crystal & space group & case & theory & remark & result \\
\hline
gas-phase dissociation TaMeCl2⁻ → TaCl2 + CH3⁻ & - & - & ωB97M-V//ωB97X-D3(BJ) & not checked against measurements; a ground state's spin is unsure & dissociation energy at 0 K 4.20 eV \\
otherwise H-saturated Si(001)(2×1) containing rebonded SB steps & - & reaction SiH3CH3(g) → SiH2CH3* + H* (dissociative adsorption) at two neighbouring rebonded atoms at a step's foot (bare Si and bare Si), 4.73 nm² cell & r2SCAN+rVV10 & the saddle may be that of another motion & d(Si–Si) at the TS (bond formed) 3.38 Å; d(H–Si) at the TS (bond formed) 1.76 Å; d(Si–H) at the TS (bond cleaved) 1.61 Å; lower limit of the transition-state imaginary frequency 51 cm-1 \\
AlN(10-10), with one NH2 on each top Al and one H on each top N & - & band of the antisymmetric deformation of CH3 bonded to N (mixed with the antisymmetric deformation of CH3 bonded to C; scissor of CH2 bonded to C and N; 7 modes per cell) at the reacting site after the step N-H* + Hf(NEtMe)4 → N-Hf(NEtMe)3* + HNEtMe, 0.9 nm² cell & r2SCAN+rVV10 & noisy force constants; the product may have lower forms & harmonic vibrational frequency of the band's lowest mode 1455 cm-1; highest harmonic frequency in the band 1501 cm-1 \\
amorphous indium gallium zinc oxide with an atomic ratio of In:Ga:Zn = 2:1:1 & - & In atom (with a share of the trapped electrons; neighbours O at 2.13, 2.28, 2.32 and 2.37 Å; nearest metal Ga at 2.81 Å; 1.89 Å from the defect) at an O vacancy (charge 0; the missing O was bonded to 2 In and 1 Ga; nearest metals Ga at 1.6 Å, In at 1.9 Å, In at 2.6 Å, Zn at 2.7 Å and Zn at 2.9 Å) & r2SCAN meta-GGA & a learned potential made the glass & defect-induced increase in the s-electron population of the atom's sphere 0.13 \\
Ge & Fd-3m & in compression along [100], other stresses relaxed & r2SCAN meta-GGA & - & length of the most stretched Ge–Ge bond at 0% compressive strain 2.460 Å; length of the most stretched Ge–Ge bond at 0.8% compressive strain 2.457 Å; length of the most stretched Ge–Ge bond at 2% compressive strain 2.453 Å; length of the most stretched Ge–Ge bond at 4% compressive strain 2.446 Å; length of the most stretched Ge–Ge bond at 6% compressive strain 2.442 Å; length of the most stretched Ge–Ge bond at 8% compressive strain 2.438 Å \\
a-Si$_3$N$_4$ slab terminated by NH$_2$ (4.3 nm⁻²) and NH (4.3 nm⁻²) & - & reaction N-H* + MoCl5 → N-MoCl4* + HCl at a full inhibitor layer of 1,2-ethanedithiol (bound by ethanedithiol + NH2* → C2H5S2* + NH3; 3.4 per nm²), less one molecule per cell,, 1.16 nm² cell & HSE06-D3(BJ)//r2SCAN+rVV10 & not checked against measurements; its edge-sharing tetrahedra may be unusually reactive; one patch of a glass that a learned potential made; the reference layer relaxed to a lower form; the slab has a lower form & reaction energy to the adsorbed products, relative to the separated reactants -0.68 eV \\
amorphous In-Ga-Zn oxide (In:Ga:Zn = 1:4:1) & - & O atom (neighbours Ga at 1.88 Å (which has 5 O), Ga at 1.89 Å (5 O), Ga at 2.02 Å (5 O); H at 2.18 Å; 2.18 Å from the defect) at interstitial H (charge 0; as H on metal; nearest metals Zn at 2.0 Å, Ga at 2.1 Å, Ga at 2.6 Å, Ga at 2.9 Å and Ga at 3.2 Å) & HSE06 on r2SCAN geometries & a learned potential made the glass; this form is never the stable one in HSE06 & integrated s spin density within the atom's PAW sphere 0.006 electrons; α minus β p-electron population in the atom's PAW sphere 0.102 electrons \\
interstitial H in non-crystalline In-Zn oxide of metal ratio In:Zn = 1:3 & - & 153-atom sample no. 4 & r2SCAN + transition-state theory & a learned potential made the glass; the activation energy is too high, to judge by measurements & E$_a$ of defect diffusion in charge state +1, 100–400 °C 0.99 eV; log10 of the diffusion pre-exponential factor D$_0$ in cm²/s, charge state +1, 100 to 400 °C -1.1 \\
conversion of adsorbed Mo(NH$_2$)F to adsorbed Mo(HF)(NH) on Mo/N-terminated β-Mo$_2$N(001) & - & - & optB88-vdW//rev-vdW-DF2 & this method puts whole depositions too far uphill & reaction energy for separately adsorbed reactants and products 2.18 eV \\
amorphous Al2O3 on β-Ga2O3(-201) & - & model's 20 O atoms bonded to four Ga in the β-Ga2O3 in a stack & PBEsol on HSE06 geometries & atoms' shifts narrowly missed their lab check; one small model of the interface; the glass has partly ordered & mean initial-state O 1s binding-energy shift (relative to the mean line inside the β-Ga2O3) 0.25 eV; lowest initial-state O 1s binding-energy shift (relative to the mean line inside the β-Ga2O3) -0.03 eV; highest initial-state O 1s binding-energy shift (relative to the mean line inside the β-Ga2O3) 0.45 eV \\
gas-phase ion-pair formation e⁻ + Ni(CO)3(CNMe) → Ni(CO)3⁺ + CNMe⁻ (as loosely held pieces) + e⁻ & - & CNMe: methyl isocyanide & r2SCAN-D4//ωB97X-D3(BJ) & not checked against measurements; the double hybrid and the other functionals disagree & 0 K thermochemical threshold energy 10.25 eV \\
amorphous carbon-doped silicon oxide (SiCOH) with a methyl/Si molar ratio of one third (represented by Si$_{30}$C$_{10}$O$_{55}$H$_{30}$) & - & reaction Si-O + H2O → Si-OH + H-O of one molecule with one Si-O bond, at one 1.63 Å bond picked for a low product, with the attacked Si bonded to 3 O and 1 C, and the leaving O to 2 Si at an angle of 151° to the bond, at the transition state & r2SCAN+rVV10 & the glass is a bond-switching model & imaginary frequency (rest of the glass fixed) 773 cm-1; separation between the Si under attack and the departing O 2.00 Å; interatomic distance from the attacked Si center to the O of the reacting molecule 1.80 Å; O–H distance (O from the molecule, H the transferred atom) 1.21 Å; distance between the leaving O and the transferred H 1.20 Å \\
(Al, Ta)-codoped t-ZrO$_2$ (P42/nmc) with dopants on 3.12% and 3.12% of cation sites, respectively & - & stress-free, one quasi-random Zr30AlTaO64 cell & HSE06 hybrid DFT & not checked against measurements & mean electronic dielectric constant 4.68 \\
compacted amorphous SiO$_2$ & - & one H2O molecule, at one cell's bottleneck, in a ring of 10 Si and 10 O atoms, centred 1.91 Å from the nearest atom of the undisturbed glass, closest contact H to O 1.69 Å & r2SCAN+rVV10 & not checked against measurements; the glass is a bond-switching model & permeation barrier (highest point on the lowest-barrier path through the glass, relative to the free gas) 0.52 eV; activation energy for diffusion, from the most stable site to the top of the easiest path through the glass 1.13 eV; ZPE correction to the permeation barrier 0.12 eV \\
bcc W(110)/fcc Cu(111) interface with 7 C atoms/nm² & - & listed from the bottom up, matched at 14:18 surface cells, strained by up to 1.3%, each crystal's close-packed rows turned from the last one's by 6° & LAK + Landauer transport & the same calculation in r2SCAN missed its lab check on sharp joins of pure metals; an idealized interface; a lower structure may exist & RA 1.67 fΩ m²; R̄ (incident from bottom W) 49.5 %; mean electron reflectivity seen from the upper Cu 68.4 %; conductance per area from the Landauer formula 0.3532 ×10¹⁵ S/m² \\
Si$_{0.5}$Ge$_{0.5}$(100)-(2×1) with one H per dimer atom & - & etch step (*Ge)2GeF2 + HF(g) → (*Ge)GeF3 + *GeH (HF breaking the Ge-Ge back bond; once the site has reacted with 1 HF), 1.22 nm² cell & transition-state theory on HSE06-D3(BJ)//r2SCAN+rVV10 & r2SCAN+rVV10 missed its lab check on barriers; one random arrangement of the alloy & log10(rate/s⁻¹) per free site, from the gas at 1 Torr and 25 °C -23.0; log10(rate/s⁻¹) per free site, from the gas at 1 Torr and 250 °C -11.8; log10(rate/s⁻¹) per free site, from the gas at 1 Torr and 600 °C -5.7; log10 of the rate coefficient in s⁻¹ for crossing the activation barrier from the adsorbed state, 25 °C -19.2; log10 of the rate coefficient in s⁻¹ for crossing the activation barrier from the adsorbed state, 250 °C -5.6; log10 of the rate coefficient in s⁻¹ for crossing the activation barrier from the adsorbed state, 600 °C 1.7 \\
the aqueous equilibrium [CrCl4(H2O)2]⁻ ⇌ [CrCl4(OH)(H2O)]²⁻ + H⁺ & - & - & PBE0-D3(BJ)/SMD//B3LYP-D4 with 12 explicit outer waters & the same calculation in ωB97M-V/SMD missed its lab check; the method's mean absolute error on like measurements is 2.2 log units & acid dissociation exponent at 25 °C 8.7 \\
elementary step Al(N(CH$_3$)$_2$)2I* → Al(N(CH$_3$)$_2$)I* + N(CH$_3$)$_2$* on the Al termination of γ-TiAl(110) & - & - & harmonic transition-state theory on rev-vdW-DF2 & this method missed its lab check on barriers & base-10 logarithm of the forward reaction rate constant in s⁻¹ at 200 °C 5.3; base-10 logarithm of the forward reaction rate constant in s⁻¹ at 300 °C 6.7; base-10 logarithm of the forward reaction rate constant in s⁻¹ at 400 °C 7.7; log10(k$_{rev}$/s⁻¹) at 300 °C, per site at unit coverages 6.1; common logarithm of the reaction probability per molecule striking the surface from the gas at 300 °C 0.0 \\
[Ag(NH$_2$OH)(H$_2$O)$_3$]⁺ cation in water & - & roughly seesaw, singlet, ligand bound by 1 amine N, protonated at O on N; ligand, in any protonation state: hydroxylamine & ωB97M-V/SMD//B3LYP-D4 with no outer waters & - & Wiberg bond index (WBI) for Ag–N(amine) 0.24; smallest Ag–O(water) Wiberg bond index (WBI) 0.04; WBI_max(Ag–OH₂) 0.13 \\
aqueous cleavage of the Si-O bond of SiH-O at a corner of the cage Si4O6, whose other corners bear H (a cluster model of hydrogen silsesquioxane) by HF2⁻ & - & 3 further explicit waters, etchant at 1 mol/L, associative path & PBE0-D3(BJ)/SMD//B3LYP-D4 & this method missed its lab check; the change with temperature is unreliable; rough, as its top isn't a saddle & log10(k$_{Eyring}$/s⁻¹) per bond at 80 °C with 1 mol/L etchant 6.5 \\
amorphous InGaZnO4 of low density (5.24 g/cm³) & - & O atom (bonded to 2 Ga; 2.90 Å from the defect) at an O vacancy (charge 0; the missing O was bonded to 1 In, 1 Ga and 1 Zn; nearest metals Ga at 1.5 Å, Zn at 1.7 Å, In at 2.3 Å, Zn at 3.0 Å and Zn at 3.2 Å) & LAK on r2SCAN geometries & such values missed their lab check; a learned potential made the glass; the structure isn't a minimum in HSE06 & C_Q(¹⁷O) 4.31 MHz \\
monoclinic zirconia & - & Si incorporated on the Zr sublattice, charge 0, C1 symmetry, local vibrational mode: the 2nd highest of 3 & r2SCAN meta-GGA & its lab check passed, but had no case like this; the structure may be metastable in r2SCAN & ²⁸Si→³⁰Si isotope shift of the harmonic frequency for the defect's Si atom -4.8 cm-1 \\
amorphous indium gallium zinc oxide with an atomic ratio of In:Ga:Zn = 3:1:1 & - & Zn atom (bonded to 4 O at 1.88 to 2.11 Å), defect-free, quenched sample 2 & HSE06 on r2SCAN geometries & such values missed their lab check; a learned potential made the glass & ⁶⁷Zn quadrupolar coupling constant C_Q 25.8 MHz \\
bilayer of MoSSe (S-Mo-Se from the bottom) on WSe2 sliding from AbA BaB to AbA CbC stacking & - & sites lettered from the bottom, anions in capitals, strained to a common lattice & DFT-LDA & not checked against measurements & maximum interlayer shear traction on sliding away from AbA BaB stacking 762 MPa \\
dissociative attachment process e + CBr$_2$I → I⁻ + CBr$_2$ in the gas phase & - & - & PBE0-D3(BJ)//ωB97X-D3(BJ) & not checked against measurements & 0 K thermochemical threshold energy -1.03 eV \\
polycrystalline fluorite NiSi2 interconnect line with a 1 nm nonconducting liner & - & trench twice as deep as wide, 295 K, diffuse walls, no grain boundaries & PBEsol + a Boltzmann-Landauer line model & not checked against measurements; some of the line model's inputs missed their lab checks & normalized line resistance R/L for a 12 nm trench width 883 Ω/μm \\
aqueous cleavage of the Si-Si bond of SiH2-SiH2 in the ring SiH2(SiH2)4 (a cluster model of amorphous silicon) by F⁻ & - & 3 further explicit waters, etchant at 1 mol/L, associative path & ωB97M-V/SMD//B3LYP-D4 & this method missed its lab check & largest free energy barrier at 25 °C measured from the reactants or any preceding minimum 80.6 kJ/mol; log10(k$_{Eyring}$/s⁻¹) per bond at 25 °C with 1 mol/L etchant -1.3; log10 of the dilute-limit bimolecular TST rate constant per bond in M⁻¹ s⁻¹ at 25 °C -1.3 \\
two-atom system of uncharged Cr and La in free space & - & lowest electronic state found, relative to the separate atoms & scalar-relativistic MP2 & not checked against measurements & interatomic potential energy U(r) at r = 2.2 Å 0.133 eV \\
amorphous indium gallium zinc oxide with an atomic ratio of In:Ga:Zn = 4:1:1 & - & O atom (neighbours Ga at 1.87 Å (which has 5 O), In at 2.10 Å (6 O), In at 2.10 Å (5 O); 2.39 Å from the defect) at an O vacancy (charge +2; the missing O was bonded to 3 In and 1 Zn; nearest metals In at 2.4 Å, In at 2.4 Å, In at 2.5 Å, Zn at 2.5 Å and Zn at 3.2 Å) & r2SCAN with a full core hole & such values missed their lab check; a learned potential made the glass & O K-edge XAS onset shift vs. the same atom in the defect-free structure -0.22 eV; O K-edge XAS spectral centroid relative to that of the same atom in the absence of the defect 0.22 eV \\
sinoite (disilicon dinitride oxide) & - & Ti incorporated on the Si sublattice, charge -1, spin 1/2, about C1 symmetry, nucleus: Si with 1 O at 1.63 Å and 3 N at 1.67 to 1.74 Å, 3.23 Å from the atom with the most spin & DD-PBE0 on HSE06 geometries & - & Voronoi atomic spin population ρ 0.006 electrons \\
MoC (molybdenum monocarbide) & #187 & vacancy-mediated migration of Al, on Mo's site, paired with a vacancy of Mo, rich limits set by the pure elements or spontaneous vacancies, ignoring other compounds & r2SCAN meta-GGA & this method missed its lab check; diffusion in real samples may be far faster & Q with thermal equilibrium vacancies (Mo-rich limit) 8.04 eV; Q with thermal equilibrium vacancies (C-rich limit) 7.62 eV \\
gaseous ClO3F⁺ & - & doublet, cation of: fluorotrioxochlorine & ωB97X-D3(BJ) & - & Cl partial atomic charge (Hirshfeld) 0.78 e; minimum Hirshfeld atomic charge q(O) 0.01 e; most positive oxygen Hirshfeld atomic charge 0.13 e; F partial atomic charge (Hirshfeld) 0.08 e; Hirshfeld ρ$_s$(Cl) -0.01; lowest Hirshfeld spin population on a single O atom 0.14 \\